Computed values

| formula | case | theory | remark | ΔE_ads (negative means binding) [eV] |
|---|---|---|---|---|
| NiCp2 adsorbed on α-cristobalite SiO2(101) with 2.4 OSiMe3 and 2.4 OH per nm² | undissociated, 0.61 molecules/nm² | ωB97M-V//r2SCAN+rVV10 | not checked against measurements; one of several forms of this termination; at best metastable, as a reacted form is lower in r2SCAN+rVV10 | -0.53 |